Computed values

r2SCAN meta-GGA gives the complex formed by nitrogen substituting for oxygen and a missing oxygen atom in monoclinic IGZO (space group P2/m) (ordered alloy) (remark: N_O–v_O(+6) may not be converged; N_O(+4) may not be converged) a binding energy (positive if they attract) (N_O(+4) + v_O(+2) → N_O–v_O(+6)) of -1.71 eV.

HSE06 hybrid DFT gives Al on Zr's site next to Cl on O's site in monoclinic ZrO2 (space group P21/c) a binding energy (positive if they attract) (Fermi level at mid-gap) of 1.77 eV, a binding energy (positive if they attract) (Fermi level at the conduction band's bottom) of 1.44 eV and a binding energy (positive if they attract) (between neutral defects) of 5.71 eV.